Computed values

SnIn2Au2Sb (space group No. 160) was studied in HSE06, where its min. optical phonon freq. at Γ (imag. as negative) equals 33.23 cm⁻¹.

Within PET-OMat-S (machine-learned potential), NpAsS (space group No. 129) is found to have an atomic volume of 20 Å3/atom.

defect chalcopyrite Al2CdS4 was studied in GLLB-SC, where its electron effective mass equals 0.30 m₀.

Within PET-OMat-S (machine-learned potential), Cu3SiTe4 (space group No. 121) is found to have a bulk modulus of 54 GPa.